Computed values

the reaction CH2CC* + O* → CHCC* + OH* on Ru(0001); harmonic transition-state theory on optB88-vdW//rev-vdW-DF2 (remark: the same calculation in rev-vdW-DF2 missed its lab check on barriers); log10 of the forward rate constant in s⁻¹ (200 °C, per site at unit coverages) -4.2; log10 of the forward rate constant in s⁻¹ (300 °C, per site at unit coverages) -1.1; log10 of the forward rate constant in s⁻¹ (400 °C, per site at unit coverages) 1.0; log10 of the backward rate constant in s⁻¹ (300 °C, per site at unit coverages) 5.0
SiH4 adsorbed on Mo(110), with half a layer of O in threefold hollows (2×1), coverage 0.89 per nm², reacted: split into SiH3 (on O) and H (on Mo), 1 Si-H bond opened; r²SCAN+rVV10 (remark: not checked against measurements; other products may be lower); reactive adsorption energy from the gas (negative if exothermic) -1.34 eV